## ordered GeSe0.5Te0.5(0 1 0) slab in Cm, no. 8, 8.1 Å slab
vdW-DF3-opt2 results
ionization potential: 5.12 eV